DFT results

When a (0 1 0)-oriented RuRh2Pt6 surface in C2/m, monoclinic (7.7 Å thick layer) is calculated with r²SCAN, the work function is 5.49 eV.
We ran HSE on a (0001)-oriented Pd2Cu7 surface in P-31m, trigonal (12.5 Å thick layer) (remark: doubtful) and found that its work function is 4.55 eV.
When a (11-20)-oriented HfZrCTe surface in P-3m1, trigonal (8.7 Å thick layer) is calculated with HSE, the work function is 3.99 eV.
We ran DFT-LDA on a (0 1 0)-oriented Ti4In surface in Immm, orthorhombic (5.8 Å thick layer) and found that its work function is 3.39 eV.
We ran GGA-PBEsol on a (10-10)-oriented TiMnGaC surface in P63mc, hexagonal (12.8 Å thick layer) and found that its work function is 4.05 eV.
We ran vdW-DF-cx on the point defect Ta_Ti in a sheet of TiPtSe4 (1 in every 6 substituted) and found that its work function is 4.72 eV.
We ran r2SCAN+rVV10 on a (1 1 0)-oriented Fe5Co2Pt2Ni surface in P4mm, tetragonal (7.6 Å thick layer) and found that its work function is 4.92 eV.
When a (1 0 0)-oriented Ba2Sc2Sb2P surface in I4/mmm, tetragonal (12.3 Å thick layer) is calculated with HSE, the work function is 2.75 eV.
We ran r2SCAN+rVV10 on a (0 1 0)-oriented PdNiSn4 surface in P21/c, monoclinic (7.0 Å thick layer) (remark: doubtful: the cells may differ in a second way, such as a distortion that only some of them made, so their differences needn't come from the stated change) and found that its work function is 4.33 eV.
We ran HSE on a (0 1 0)-oriented Au3GaSn surface in P21/m, monoclinic (8.4 Å thick layer) and found that its work function is 4.63 eV.
When a (0 1 0)-oriented Fe4Co4PtNi surface in Amm2, orthorhombic (5.4 Å thick layer) is calculated with GGA-PBEsol, the work function is 4.82 eV.
We ran r2SCAN+SOC on a two-dimensional (2D) nanosheet of PtNb2S4Se2 in C2/m, monoclinic (2-layer slab) and found that its work function is 5.36 eV.